| formula | symmetry | theory | calculated VBM–CBM gap [eV] |
|---|---|---|---|
| NiMn2WO6 | No. 146 | r2SCAN+U | 2.25 |